Simulation summary

[r²SCAN+rVV10] amorphous Y2O3 network, one N2 molecule, at one cell's bottleneck, in a ring of 4 Y and 4 O atoms, centred 1.91 Å from the nearest atom of the undisturbed glass, closest contact N to O 2.32 Å, at the transition state (remark: a learned potential made the glass): net molecular charge (Bader) = -0.26 e, molecular bond length = 1.128 Å, maximum displacement magnitude among the glass matrix atoms = 0.43 Å, strain energy E_strain of the host glass = 0.86 eV
[r²SCAN with HSE06 band edges] silicon carbodiimide nitride [Aea2], point defect Pd_C, μ_Pd − μ_Pd(elemental) = 0 eV, μ_C − μ_C(elemental) = 0 eV (remark: the host itself is unstable; the chemical potentials are unsure; not converged with the cell's size; not checked against measurements): defect formation energy of the +2 charge state for EF at the valence band edge = 4.88 eV, defect formation energy of the +1 charge state for EF at the valence band edge = 4.88 eV, defect formation energy of the 0 charge state for EF at the valence band edge = 6.30 eV, defect formation energy of the -1 charge state for EF at the valence band edge = 9.00 eV, defect formation energy of the -2 charge state for EF at the valence band edge = 12.55 eV, formation energy (EF = Eg/2) = 6.11 eV
[DD-PBE0 on HSE06 geometries] monoclinic hafnium oxide, La_Hf-C_O pair, net charge 0, electron spin 1/2, host O site with 4 bonds to Hf averaging 2.20 Å, symmetry close to C1: total spin population on the C atoms = 0.59 electrons, total spin population on the Hf atoms = 0.08 electrons, total spin population on the La atoms = 0.03 electrons, total spin population on the O atoms = 0.30 electrons
[r2SCAN] baddeleyite (zirconia), O_i-Cl_O pair, charge +1, at a 3-fold site of O, C1 symmetry, atom: the defect's O, with 1 O and 2 Zr as neighbours: on-site IFC along the stiffest principal axis (rest of the lattice fixed) = 25.5 eV/Å², on-site force constant along the intermediate principal axis (all other atoms fixed) = 11.0 eV/Å², smallest eigenvalue of the on-site force-constant matrix with all other atoms held fixed = 3.05 eV/Å²
[RPBE] Ta at the Cu(111)/Ti(0001) coincidence interface, areal solute density 1/0.66 nm⁻², commensurate 4:3 surface cells, θ = 30°, ε(Ti) = -0.6%, -0.6% (remark: the same calculation in r2SCAN missed its lab check; an idealized interface, with no sites tried inside the Ti; the conductor would break within itself first): Rice-Wang change in cleavage work per impurity atom (negative when embrittling), impurity left on the Cu side of the cleaved interface = 0.37 eV
[LAK on r²SCAN geometries] amorphous oxide with a metal composition of In:Ga:Zn = 1:4:1, Zn atom (bonded to 4 O; 3.91 Å from the defect) at an O vacancy holding one H (charge -1; as H on metal; the missing O was bonded to 2 Ga and 1 Zn; nearest metals Ga at 1.5 Å, Ga at 1.5 Å, Zn at 2.1 Å, Zn at 3.5 Å and Zn at 3.6 Å) (remark: such values missed their lab check; a learned potential made the glass; metals trap two of the electrons, and in HSE06 such forms are almost never as stable as charge +1; the sign means little, as η is near 1): ⁶⁷Zn quadrupole coupling constant (C_Q) = -13.7 MHz
[RPBE//rev-vdW-DF2] SiH2Cl2* → SiHCl2* + H* on Si-terminated PtSi(011) (b < a < c) with 5.1 F nm⁻² preadsorbed, supercell area of 1.58 nm² (remark: the reactant is unbound in this method, so this means little): activation barrier relative to the adsorbed reactant = 0.88 eV
[B3LYP-D4/C-PCM with no outer waters] [Co(NH2OH)3(H2O)3]²⁺ in aqueous solution, octahedral, quartet, ligand bound by 1 O on N and 2 amine N, protonated at O on N ×2 and amine N; ligand, in any protonation state: hydroxylamine: harmonic frequency of the highest-energy normal mode = 3827 cm^-1
[HSE06] β-gallium oxide, Fe_Ga-C_O pair, charge +1, spin 2, on the Ga site with 6 O at a mean 2.00 Å and the O site with 3 Ga at a mean 1.87 Å, about Cs symmetry, nucleus: Ga with 3 O at 1.83 to 1.90 Å and 1 C at 1.99 Å, 3.32 Å from the atom with the most spin, mean of 2 alike (remark: may be spin-contaminated; the isotropic part lacks core polarization): A_iso(⁶⁹Ga) = 11.6 MHz, b(⁶⁹Ga) (axial hf term, A∥ = a + 2b) = -1.82 MHz
[rev-vdW-DF2] HCHO adsorbed on Mo(110) precovered with 1.1 PhMe per nm², 1.75 nm² cell: d(C_ads–Mo_surf), shortest = 2.28 Å, d(H_ads–Mo_surf), shortest = 2.09 Å, d(O_ads–Mo_surf), shortest = 2.09 Å, maximum C–H bond distance in the adsorbate = 1.15 Å, d_C–O of the adsorbed species = 1.44 Å
[r2SCAN] niobium arsenide [I4_1md], isolated 4.12 nm thick (001) slab, 28 atomic layers thick, inequivalent surfaces, Nb termination on top (remark: magnetic here, unlike the bulk, perhaps spuriously): largest local magnetic moment on any atom = 1.22 Bohr magnetons, min. on-site moment μ_min (negative if antiparallel to μ_max) = -0.05 Bohr magnetons, sum of local magnetic moments per 28-atom cell = 1.23 Bohr magnetons
[r²SCAN+rVV10] wurtzite Al0.75Sc0.25N alloyed with Ca and Hf at 8.33% and 8.33% of the cation sites, respectively, cell relaxed to zero stress, single Al28Sc12Hf4Ca4N48 SQS, lowest-energy polarization inversion path found with no imposed uniformity, 48 f.u.: transition-state volume per cation = 24.34 Å³, axial ratio c/a of the saddle-point configuration = 1.480, calculated energy gap (at the transition state) = 2.58 eV
[B3LYP-D4/C-PCM] Ge–Ge bond scission in Ge(GeH3)3-GeH3 (Ge cluster model) by aqueous OH⁻ in the presence of N(CH3)4⁺, 3 more waters included explicitly, 1 mol dm⁻³ etchant with its components already associated, proceeds directly with no adduct (remark: this method missed its lab check; ωB97M-V's barriers for Ge and SiGe are far above those from measured etch rates): G(top) − G(bottom) at 25 °C for the two points that set the ωB97M-V barrier = 112.4 kJ mol⁻¹
[r2SCAN] Si vacancy near the SiO2-covered polar faces of 4H-SiC, interface 1 (SiO2 on the silicon face, (0001), of 4H-SiC), 0.7 Å into the 4H-SiC (remark: one site in one model; one charge is only metastable; the same calculation in HSE06 missed its lab check): thermodynamic charge-state transition energy (-3/-4) measured from the valence band top of 4H-SiC = 3.05 eV
[HSE06] N_O point defect close to the interface of amorphous Al2O3 on amorphous InGaZnO4, interface 2, depth 1.8 Å into a-InGaZnO4, CN(In) = 2, CN(Zn) = 2 (remark: one site in one model; one charge is only metastable; the glass itself may hold the carrier; includes a wider rearrangement of the stack; not converged with the cell's size; an unsure charge correction; this method missed its lab check): defect level (+3/+2) above EV of a-Al2O3 = 3.09 eV, CTL (+3/+2) depth below the a-Al2O3 CBM = 2.34 eV
[LAK on r²SCAN geometries] amorphous oxide with a metal composition of In:Ga:Zn = 2:1:1, O atom (bonded to 2 In and 1 Ga; 2.97 Å from the defect) at an O vacancy with one H 3.7 Å away (charge -1; as H on metal; the missing O was bonded to 1 In, 1 Ga and 1 Zn; the metals nearest to the vacant site are In at 2.2 Å, In at 2.6 Å, Ga at 3.3 Å, Zn at 3.6 Å and Ga at 3.8 Å) (remark: such values missed their lab check; a learned potential made the glass; it may ionize in a larger cell; metals trap two of the electrons, and in HSE06 such forms are almost never as stable as charge +1; includes a lasting rearrangement of the glass): C_Q(¹⁷O) = 5.26 MHz
[DD-RSH-CAM + a hydrogenic model with r²SCAN's band mass] alpha-GeSe [Pnma], Er-on-Ge substitution (remark: this method missed its lab check; 4f levels left out): (+1/0) thermodynamic transition level above the valence band edge = 1.30 eV, (+1/0) thermodynamic transition level below the conduction band edge = 0.01 eV
[rev-vdW-DF2 on r²SCAN+rVV10 geometries] one Cl atom on suspended h-BN monolayer with 6 O atoms substituted at the rim of a four-atom vacancy made of one N and its three neighbours, at the TS for diffusion through the layer: net spin moment = 1 Bohr magnetons
[HSE06 on r²SCAN+rVV10 geometries] a bilayer of MoSiGeN4 (N-Si-N-Mo-N-Ge-N from the bottom) on MoSi2N4 in AbBcBbA CaAbAaC stacking, sites lettered from the bottom, anions in capitals, strained to a common lattice (remark: not checked against measurements): calculated energy gap = 1.97 eV
[rev-vdW-DF2] Ti(0001) with one Ti atom 2.2 Å below the surface replaced by Sn (remark: this method missed its lab check on pure metals; magnetic, but relaxed without spin; reference state: magnetic, but relaxed without spin): energy of the impurity at this site relative to the same kind of site 4.5 Å deep (negative means more stable here) = 0.41 eV
[TASK on r²SCAN geometries] cubic BN (F-43m) doped with O on 6.25% of the N sites (5.3×10²¹ cm⁻³), neutral dopants in a periodic supercell, undoped r2SCAN lattice parameters, without SOC (remark: not checked against measurements): ΔEC on doping, lowest sublevel of the split edge = -1.133 eV, spectral weight of the lowest level of the split conduction band edge = 32 %, change in energy on doping of the second-lowest level arising from the conduction band edge splitting = 0.207 eV, spectral weight of the second-lowest level of the split conduction band edge = 66 %
[r2SCAN] 3C-SiC (F-43m) with Mn on 3.12% of the Si sites (1.5×10²¹ cm⁻³), periodic array of neutral dopants, at the undoped r2SCAN lattice, no spin-orbit coupling (remark: not checked against measurements; one dopant per cell can't show mixed charge states): number of mobile carriers per dopant in the bands of the host = 0.00
[r2SCAN] wurtzite GaN alloyed with Sr and Ge at 4.17% and 4.17% of the cation sites, respectively, fully relaxed, single Ga44Sr2Ge2N48 SQS (remark: not checked against measurements): cell parameter a = 3.213 Å, c-axis length = 5.226 Å
[rev-vdW-DF2] c-CCCHCHCH/Ir(100) (remark: this method missed its lab check): reaction energy of formation from gaseous CH4 and gaseous H2 = 4.65 eV
[optB86b-vdW on r²SCAN geometries] Pd2Si [P-62m], dissolved La, rich limits set by the pure elements or spontaneous vacancies, ignoring other compounds (remark: the same calculation in r2SCAN missed its lab check; this route is in doubt): equilibrium activation energy Q for diffusion via Pd vacancies in the Pd-rich limit, measured from its lowest-energy site = 3.96 eV, equilibrium activation energy Q for diffusion via Pd vacancies in the Si-rich limit, measured from its lowest-energy site = 1.41 eV
[harmonic transition-state theory on r²SCAN+rVV10//rev-vdW-DF2] reaction Ta(CH3)3Cl2* → Ta(CH2)(CH3)2Cl2* + H* on Si-terminated TaSi2(10-12) precovered with 6.5 CH3 per nm², supercell area of 1.53 nm² (remark: the same calculation in rev-vdW-DF2 missed its lab check on clean surfaces' barriers; the surface itself rearranges; the layer rearranges into a higher form than its reference, and a lower one may exist; a lower path, on which other bonds change too, may exist; may be too fast, as any rise to the separated fragments isn't counted): log10 of the forward rate coefficient in s⁻¹ at 200 °C = -9.5, log10 of the forward rate coefficient in s⁻¹ at 300 °C = -6.4, log10 of the forward rate coefficient in s⁻¹ at 400 °C = -4.3, decadic logarithm of the reactive sticking coefficient at 300 °C in the absence of blocking by the layer = -19.0
[r²SCAN+rVV10] (111) CdF2, top Cd atom (originally bonded to 7 F) carrying 2 I (the surface has 2 F fewer), 1.50 nm² supercell (remark: a state may be metastable): Bader charge of the Cd atom = 1.35 e, sum of the Bader charges of the ligands = -0.80 e, outward atomic displacement of Cd = 0.06 Å, shortest Cd–surface bond length = 2.29 Å, number of surface atoms still bonded to the Cd atom = 5
[rev-vdW-DF2] reaction SiH2I2* → SiH2I* + I* on Si-terminated Mo3Si(110) precovered with 3.7 PF3 per nm², supercell area of 1.35 nm² (remark: not checked against measurements; the layer rearranges into a higher form than its reference, and a lower one may exist): ΔE of reaction with adsorbates at infinite separation = -0.63 eV
[ωB97X-D3(BJ)] the reactant complex of the gas-phase protolysis SiBr3OH + H2O → SiBr2(OH)2 + HBr, singlet: entropy relative to the separated reactants at 298 K and 1 bar = -129.2 J/(mol K), Σq_Hirshfeld (atoms of reactant 1) = -0.10 e
[HSE06 on r²SCAN geometries] Sb-doped GaAs (F-43m, 6.25% of As sites substituted, 1.4×10²¹ cm⁻³), neutral dopants in a periodic supercell, undoped r2SCAN lattice parameters, without SOC (remark: not checked against measurements): number of mobile carriers per dopant in the bands of the host = 0.00, calculated band gap Eg of the undoped host = 1.300 eV, calculated E_LUMO − E_HOMO of the doped cell over the sampled k-points = 1.306 eV
[HSE06 (relaxed in HSE06) + transition-state theory with r²SCAN prefactors] interstitial H in amorphous In-Ga-Zn oxide (In:Ga:Zn = 10:1:1), 177-atom sample no. 4 (remark: a learned potential made the glass; the activation energy is too high, to judge by measurements): log10 D0 (cm²/s), q = +1, 100–400 °C = -2.5
[HSE06 ΔSCF on r²SCAN+rVV10 geometries] (0001) face of beta-Si3N4 bearing 6.0 NH2 and 6.0 NH species per square nanometre, Si atom (in C4H12N2Si; bonded to 2 N, and to N of the surface) of the adsorbed product of the step N-SiH(NMe2)2* + H → N-Si(NMe2)2* + H2 (earlier: SiH(NMe2)3 binds at N-H and loses NMe2 as HNMe2), 0.67 nm⁻² coverage (remark: not checked against measurements; the product may have lower forms): Si 2p3/2 CLS vs. Si bonded to H and 3 N in gas-phase SiH(NMe2)3 = -1.35 eV